Computed values

At the DFT-LDA level, Sc2InAl3N6 (Amm2, No. 38) (remark: doubtful: it includes the strain energy of another functional's geometry) shows a formation enthalpy of -1.38 eV atom⁻¹.